Calculated properties

H-covered Si(111) with one adatom bound to each topmost Si, etch step (*Si)3Si• + CF4(g) → (*Si)3SiF + CF3(g) (the dangling bond taking F from CF4), in-plane cell area of 1.15 nm² | r2SCAN+rVV10 | zero-point correction to the activation barrier (from the adsorbed state) -0.07 eV | zero-point correction to the transition-state energy (relative to the separated reactants) -0.06 eV | zero-point correction to the adsorption energy before reaction 0.01 eV | zero-point correction to the reaction energy (from the separated reactants to the separated products) -0.05 eV
clean 2×1-reconstructed Si(001) surface with one C atom at the nearest like surface site to which the reaction site is not bonded, reaction AsH3(g) → AsH2* + H* (dissociative adsorption) at the two atoms of one dimer (bare Si and bare Si), surface supercell of 2.36 nm² | r2SCAN+rVV10 | zero-point correction to the activation barrier (from the adsorbed state) -0.08 eV | zero-point correction to the transition-state energy (relative to the separated reactants) -0.01 eV | zero-point correction to the adsorption energy before reaction 0.07 eV | zero-point correction to the reaction energy (from the separated reactants to the product) 0.07 eV
fluorinated m-ZrO2(-111) with 18.0 F/nm², ligand transfer F* + GeCl4 → Cl* + GeFCl3, which hands Cl to a top Zr atom (originally bonded to 5 F and 3 O), cell area 1.33 nm² | r2SCAN+rVV10 (remark: the starting site has a lower form; the surface is metastable, as it has a lower form) | zero-point correction to the activation barrier (from the adsorbed state) 0.00 eV | zero-point correction to the transition-state energy (relative to the separated reactants) 0.02 eV | zero-point correction to the adsorption energy before reaction 0.01 eV | zero-point correction to the reaction energy (from the separated reactants to the separated products) 0.00 eV
uncovered Mo(110) surface, reaction SiH2Cl* → SiH2* + Cl* (further dissociation; following SiH2Cl2 → SiH2Cl* + Cl*; the grafted Si is bonded to three Mo of the surface), surface supercell of 1.12 nm² | r2SCAN+rVV10 | zero-point correction to the activation barrier 0.00 eV | zero-point correction to the reaction energy 0.00 eV